Simulation summary

tetragonal TiAlN2 in I4_1/amd, Mn_Al center, ordered alloy
functional: RPBE on r²SCAN geometries
local magnetic moment on Mn: 3.39 μ_B

cubic Al3Sc (scandium trialuminide) in Pm-3m, Mn diffusion by exchange with a vacancy, substitutional on the Al site, paired with V_Al
functional: PBEsol on r²SCAN geometries
magnetic moment of Mn in the lowest-energy state: 2.71 μ_B

cubic TaC (tantalum carbide) in Fm-3m, interstitial Mn (Mn_i) diffusion
functional: PBEsol on r²SCAN geometries
magnetic moment of Mn in the lowest-energy state: 0.42 μ_B